First-principles data

According to HISS, a (112̄0)-oriented surface of Al₂N₄ScY (No. 160) (6.2 Å thick film) has a calculated smallest direct gap of 2.921 eV.

According to DFT-PBEsol, a (010)-oriented surface of BiPSr₂Zn (No. 11) (6.7 Å thick film) has a calculated smallest direct gap of 0.749 eV.